compound; space group; system; method; remark; result
NaAuS; P6_3/mmc, hexagonal; neutral sulfur monovacancy (V_S), 24-atom supercell; LDA; doubtful; net spin moment of the cell 0.001 μB
ScAlN2; Pmc2_1, orthorhombic; mercury atom occupying an aluminum lattice site (Hg_Al), 1 of 8 replaced; r²SCAN; doubtful: the moment doesn't fit the electron count, so bands are partly filled on this k-mesh; "net spin moment of the cell 0.866 μB; largest spin moment on one atom 0.170 μB"
Mg3S2Se; Cc; neutral Mg vacancy (site 3 of 3), 48-atom cell; BLYP; -; "net spin moment of the cell 2 μB; largest spin moment on one atom 0.394 μB"
TlHgInCl6; P312, trigonal; neutral chlorine self-interstitial (Cl_i), 27-atom supercell; PBEsol+SOC; -; "net spin moment of the cell 1 μB; largest spin moment on one atom 0.465 μB; largest orbital moment on one atom, in size 0.017 μB"
BaTlO6I; P312, trigonal; nitrogen atom occupying an oxygen lattice site (N_O), 1 of 18 replaced; r²SCAN; -; "net spin moment of the cell 1 μB; largest spin moment on one atom 0.774 μB"
anatase TiO2; I41/amd; neutral O vacancy, 30-atom cell; WC; doubtful; "net spin moment of the cell 0.211 μB; largest spin moment on one atom 0.058 μB"
fergusonite LaNbO4; -; sodium atom occupying a lanthanum lattice site (Na_La), 1 of 4 replaced; r²SCAN; -; "net spin moment of the cell 2 μB; largest spin moment on one atom 0.281 μB"
ZnB2C8N8; -; neutral C-on-N antisite (site 2 of 2) in a sheet, 19-atom cell; GGA-PBEsol; -; "net spin moment of the cell 1 μB; largest spin moment on one atom 0.171 μB"
Be2Cd2Zn3S7; Cm, monoclinic; neutral beryllium monovacancy (V_Be) (site 1 of 2), 42-atom supercell; LDA; doubtful: the moment doesn't fit the electron count, so bands are partly filled on this k-mesh; "net spin moment of the cell 0.635 μB; largest spin moment on one atom 0.092 μB"
Sn3Br2I4; P-3m1, trigonal; indium atom occupying a tin lattice site (In_Sn) (next to 3 Br and 3 I), 1 of 12 replaced; rVV10; doubtful: the moment doesn't fit the electron count, so bands are partly filled on this k-mesh; "net spin moment of the cell 0.556 μB; largest spin moment on one atom 0.169 μB"
zircon-type BiVO4; -; erbium atom occupying a bismuth lattice site (Er_Bi), 1 of 6 replaced; PBEsol+SOC; doubtful; "net spin moment of the cell 2.82 μB; largest spin moment on one atom 2.690 μB; largest orbital moment on one atom, in size 2.968 μB"
GaAl7P8; P3m1, trigonal; neutral phosphorus monovacancy (V_P) (site 4 of 8), 64-atom supercell; vdW-DF-cx; doubtful: the moment doesn't fit the electron count, so bands are partly filled on this k-mesh; "net spin moment of the cell 0.556 μB; largest spin moment on one atom 0.107 μB"